r2SCAN predicts that the (0 0 1) facet of triclinic Ag6 Bi1 F12 (P-1, No. 2) (outermost layer F, subsurface Ag and F) has a moment within spheres of topmost atoms (Ag) of 0.45 μB.
r2SCAN+rVV10 predicts that the (0 0 1) facet of PbO-type iron selenide (outermost layer Se, subsurface 2 Fe) has a moment within spheres of topmost atoms (Fe) of 3.05 μB.
r2SCAN gives the (1 1 0) facet of tetragonal spinel copper manganite (outermost layer half a plane of Cu, subsurface 2 O) a moment within spheres of topmost atoms (Mn) of 3.13 μB.
r2SCAN predicts that the (1 0 2) facet of orthorhombic Ag1 Cu1 O4 P1 (Pbca, No. 61) (outermost layer AgO, subsurface half a plane of O, half a plane of O, P, Cu, PO and 2 O) has a moment within spheres of topmost atoms (Cu) of 0.59 μB.
r2SCAN predicts that the (001) surface of Y2Cr2C3 (C2/m) (ending in Y over C) has a moment within spheres of topmost atoms (Cr) of 0.37 μB.
r2SCAN+rVV10 predicts that the (010) surface of C8H12MnN10O2 (Cc) (ending in H over H, 2 H, C2N (out of C2ON3), N, H, C, CN, H, ON2 (out of C2ON3) and H) has a moment within spheres of topmost atoms (Mn) of 4.05 μB.
r2SCAN+U predicts that the (1 0 0) facet of monoclinic Co1 F9 Ga2 (C2/m, No. 12) (outermost layer half a plane of F, subsurface Ga) has a moment within spheres of topmost atoms (Co) of 3.00 μB.
r2SCAN+U predicts that the (001) surface of K2Ni(SO4)2·6H2O (P21/c) (ending in H over half a plane of H, OH, 2 O, KH and SO2H) has a moment within spheres of topmost atoms (Ni) of 1.73 μB.
r2SCAN predicts that the (10-10) facet of hexagonal In1 Rh1 U1 (P-62m, No. 189) (outermost layer U, subsurface Rh) has a moment within spheres of topmost atoms (U) of 2.32 μB.
r2SCAN gives the (1 0 0) facet of tetragonal Er1 Si1 Ti1 (P4/nmm, No. 129) (outermost layer Er1 Si1 Ti1, subsurface Er1 Si1 Ti1) (remark: 4f moments left out) a moment within spheres of topmost atoms (Ti) of 0.84 μB.
r2SCAN gives the (1 0 0) facet of tetragonal Al3 Co2 Fe1 (P4/mmm, No. 123) (outermost layer half a plane of Al, subsurface FeCo2) a moment within spheres of topmost atoms (Fe) of 2.65 μB.
r2SCAN gives the (0 0 1) facet of tetragonal Ce1 P2 Rh2 (P4/nmm, No. 129) (outermost layer half a plane of P, subsurface Rh) a moment within spheres of topmost atoms (Ce) of 0.63 μB.
r2SCAN gives the (001) surface of UFeSi (Pnma) (ending in U over Si) a moment within spheres of topmost atoms (U) of 1.94 μB and a moment within spheres of topmost atoms (Fe) of 0.94 μB.
r2SCAN predicts that the (2 0 1) facet of monoclinic Co1 S4 Ti2 (C2/m, No. 12) (outermost layer S, subsurface Ti, S and Co) has a moment within spheres of topmost atoms (Co) of 1.76 μB.
r2SCAN+U predicts that the (1 1 0) facet of tetragonal nickel tantalate (P42/mnm, No. 136) (outermost layer 2 O, subsurface O) has a moment within spheres of topmost atoms (Ni) of 1.69 μB.
r2SCAN predicts that the (1 0 0) facet of monoclinic C1 Co2 Ga2 La2 (C2/m, No. 12) (outermost layer Ga (out of CoGa), subsurface Co (out of CoGa) and La) has a moment within spheres of topmost atoms (Co) of 0.78 μB.